Computed values

With r2SCAN+rVV10, we obtain for a single Al adatom on Si(100)-(2×1):H (1 H per Si dimer atom) a minimum adatom–Si distance in the ground-state adsorption geometry of 2.69 Å, an adsorption height at the most stable site, measured from the clean surface's topmost atom of -1.17 Å, a net Bader charge at the lowest-energy adsorption site of 0.59 e and an absolute Hirshfeld spin moment of the adatom at its most stable site of 0.28 Bohr magnetons.